Computed values

Formula & System & Theory & Remark & Result \\
\hline
a-Al2O3 with an OH site density of 7.2 sites/nm² & reaction SiPh(OMe)3 → SiPh(OMe)2* + OMe* (SiPh(OMe)3 = trimethoxy(phenyl)silane), 2.22 nm² of surface per supercell & r²SCAN+rVV10 & one patch of a glass that a learned potential made; the slab has a lower form & partial charge of the reacting Al atom at the transition state from Bader analysis 2.59 e; partial charge of the reacting Si atom at the transition state from Bader analysis 3.24 e \\
α-AlF3(01-12) with a single AlF3 ad-unit & ligand transfer F* + SiCl3(CH3) → Cl* + SiFCl2(CH3), which hands Cl to the added Al atom (originally bonded to 5 F), periodic surface cell, 1.92 nm² in area & r²SCAN+rVV10 & - & TS Bader partial charge on the reacting Al atom 2.63 e; TS Bader partial charge on the reacting F atom -0.90 e; TS Bader partial charge on the reacting Si atom 2.99 e; TS Bader partial charge on the reacting Cl atom -0.76 e \\
(0001)-oriented AlN whose top aluminum layer is 75% NH2-capped and 25% NH3-capped & etch step *Al + *NH2 + HF(g) → *Al-F + NH3(g) (HF turning NH2 into NH3), simulation box with 1.00 nm² in-plane area & r²SCAN+rVV10 & the polar slab has an unscreened field; the saddle covers only a later part of the step; charges from the smooth valence density & net atomic charge of the reacting Al in the TS from Bader analysis 2.42 e; net atomic charge of the reacting N in the TS from Bader analysis -1.59 e; net atomic charge of the reacting F in the TS from Bader analysis -0.84 e; net atomic charge of the reacting H in the TS from Bader analysis 0.54 e \\